Simulation summary

BaCu2GaS4 (100) surface (#121), thickness t = 15.8 Å / GGA-PBEsol / theoretical band gap 0.00 eV
La2ScGe2, (100)-oriented film, slab thickness of about 8 Å, indexed in the ordered cell, La atoms nearest the surface replaced with Y / GGA-PBEsol / theoretical band gap 0.00 eV
Ga4NP2As (11-20) surface (#156), thickness t = 7.4 Å / r2SCAN+D3(BJ)+SOC / theoretical band gap 1.44 eV
KAuCl2 (11-20) surface (#194), thickness t = 9.9 Å / HSE / theoretical band gap 4.83 eV
CoAsS (010) surface (#29), thickness t = 11.0 Å / HSE / theoretical band gap 1.01 eV [measured: bulk CoAsS (cobaltite, Pca21): band gap 0.75 eV (298 K)]
TiSiO4 (P21/c), (010) surface, 8.8 Å film / HISS / theoretical band gap 4.83 eV
Cs2MnSnTe4 (001) surface (#70), thickness t = 6.3 Å / HSE / theoretical band gap 1.93 eV
Hf3Ta3Ir10 (#10) / LAK / theoretical band gap 0.00 eV
Sr2LuNbO6 double perovskite / HISS / theoretical band gap 5.72 eV
BaAl2S4, (100)-oriented film, slab thickness of about 8 Å, indexed in the ordered cell, S atoms nearest the surface replaced with O / HISS / theoretical band gap 4.76 eV
CoCrP2 (P21/m) / HSE / theoretical band gap 0.00 eV
Ti2PtCuAl2 (P-6m2) / HSE / theoretical band gap 0.00 eV
ordered Mg0.5Zn0.5In2SiN4 (#38) / HSE / theoretical band gap 2.19 eV
SrPdAuAs2 (100) surface (#129), thickness t = 6.7 Å / vdW-DF3-opt1 / theoretical band gap 0.00 eV
Y3Au2Ag3 (10-10) surface (#189), thickness t = 12.8 Å / HSE / theoretical band gap 0.00 eV
YNi2Sb2 (100) surface (#129), thickness t = 8.7 Å / GGA-PBEsol / theoretical band gap 0.00 eV